GFN1-xTB (tight binding) predicts that In$_2$PAs (I$\bar{4}$2d) has an elastic stiffness constant C$_{44}$ of 26.26 GPa, a ν$_H$ of 0.352, a theoretical Vickers hardness (H$_v$, empirical model) of 2.950 GPa, an aggregate compressional wave velocity V$_P$ of 4.092 km s⁻¹, an isotropic aggregate V$_S$ of 1.955 km s⁻¹ and a Debye temperature derived from elastic moduli of 217.5 K. SevenNet-l3i5 (machine-learned potential) predicts that Cu$_6$SbSn (P4/mmm) has an elastic stiffness constant C$_{44}$ of 13.67 GPa, a ν$_H$ of 0.422, an aggregate compressional wave velocity V$_P$ of 4.008 km s⁻¹, an isotropic aggregate V$_S$ of 1.468 km s⁻¹ and a Debye temperature derived from elastic moduli of 203.0 K. PET-MAD-S 1.6 (machine-learned potential) gives NaCuBr2 (P4/mmm) an elastic stiffness constant C$_{44}$ of 12.05 GPa. PET-MAD-S 1.6 (machine-learned potential) predicts that wurtzite AlN (P63mc) has an elastic stiffness constant C$_{44}$ of 118.0 GPa, a ν$_H$ of 0.231, a theoretical Vickers hardness (H$_v$, empirical model) of 19.14 GPa, an aggregate compressional wave velocity V$_P$ of 10.52 km s⁻¹, an isotropic aggregate V$_S$ of 6.226 km s⁻¹ and a Debye temperature derived from elastic moduli of 940.4 K. In the lab, it shows a C44 of 125 GPa (wurtzite, 298 K), a Poisson's ratio of 0.24 (ceramic), a Knoop hardness of 1230 kgf/mm² (100 g load), a longitudinal speed of sound of 10127 m/s, or 10.127 km/s (wurtzite), a transverse speed of sound of 6280 m/s (ceramic) and a Debye temperature of 950 K (hexagonal, from elastic constants, from polycrystalline elastic constants). PET-OMAD-S (machine-learned potential) predicts that Hf$_2$TiNb$_3$N$_6$ (P3m1) has an elastic stiffness constant C$_{44}$ of 200.6 GPa, a ν$_H$ of 0.272, an aggregate compressional wave velocity V$_P$ of 6.907 km s⁻¹, an isotropic aggregate V$_S$ of 3.868 km s⁻¹ and a Debye temperature derived from elastic moduli of 583.5 K. MACE-MPA-0 (machine-learned potential) predicts that Ba2RuTaO6 (P4/mmm) has an elastic stiffness constant C$_{44}$ of 79.13 GPa, a ν$_H$ of 0.301, an aggregate compressional wave velocity V$_P$ of 5.701 km s⁻¹, an isotropic aggregate V$_S$ of 3.039 km s⁻¹ and a Debye temperature derived from elastic moduli of 419.2 K. SevenNet-0 (machine-learned potential) predicts that PdPtTe2 (P-3m1) has an elastic stiffness constant C$_{44}$ of 7.11 GPa, a ν$_H$ of 0.460, an aggregate compressional wave velocity V$_P$ of 3.321 km s⁻¹, an isotropic aggregate V$_S$ of 0.901 km s⁻¹ and a Debye temperature derived from elastic moduli of 108.6 K. LDA gives MnCrTi$_2$ (Fm$\bar{3}$m) an elastic stiffness constant C$_{44}$ of 21.80 GPa, a ν$_H$ of 0.413, an aggregate compressional wave velocity V$_P$ of 6.080 km s⁻¹, an isotropic aggregate V$_S$ of 2.345 km s⁻¹ and a Debye temperature derived from elastic moduli of 340.2 K. PET-OMat-S (machine-learned potential) gives Hf6BSnSi (P-6) an elastic stiffness constant C$_{44}$ of 88.60 GPa. GGA-PBEsol predicts that MoIrSi (F-43m) has an elastic stiffness constant C$_{44}$ of 85.81 GPa, a ν$_H$ of 0.365, an aggregate compressional wave velocity V$_P$ of 5.552 km s⁻¹, an isotropic aggregate V$_S$ of 2.560 km s⁻¹ and a Debye temperature derived from elastic moduli of 338.7 K. rigid-ion Morse (force field) predicts that MgZnSn$_2$O$_6$ (R3) has an elastic stiffness constant C$_{44}$ of 47.18 GPa. PET-OMat-S (machine-learned potential) predicts that RhAl$_3$ (R$\bar{3}$m) has an elastic stiffness constant C$_{44}$ of 51.77 GPa, a ν$_H$ of 0.277, an aggregate compressional wave velocity V$_P$ of 5.994 km s⁻¹, an isotropic aggregate V$_S$ of 3.331 km s⁻¹ and a Debye temperature derived from elastic moduli of 443.5 K. PET-OMat-S (machine-learned potential) gives Hf$_4$AlN$_3$ (P6$_3$/mmc) an elastic stiffness constant C$_{44}$ of 127.1 GPa. MACE-MPA-0 (machine-learned potential) predicts that CuZnO$_2$ (P3m1) has an elastic stiffness constant C$_{44}$ of 20.03 GPa, a ν$_H$ of 0.411, an aggregate compressional wave velocity V$_P$ of 5.350 km s⁻¹, an isotropic aggregate V$_S$ of 2.082 km s⁻¹ and a Debye temperature derived from elastic moduli of 306.5 K. GGA-PBEsol predicts that InGaAlSb$_3$ (P3m1) (remark: doubtful) has an elastic stiffness constant C$_{44}$ of 22.76 GPa, a ν$_H$ of 0.289, a theoretical Vickers hardness (H$_v$, empirical model) of 3.607 GPa, an aggregate compressional wave velocity V$_P$ of 3.942 km s⁻¹, an isotropic aggregate V$_S$ of 2.147 km s⁻¹ and a Debye temperature derived from elastic moduli of 227.4 K. MACE-MPA-0 (machine-learned potential) predicts that SrAl$_2$SnO$_6$ (P4/mmm) has an elastic stiffness constant C$_{44}$ of 34.93 GPa, a ν$_H$ of 0.361, an aggregate compressional wave velocity V$_P$ of 6.538 km s⁻¹, an isotropic aggregate V$_S$ of 3.047 km s⁻¹ and a Debye temperature derived from elastic moduli of 461.4 K.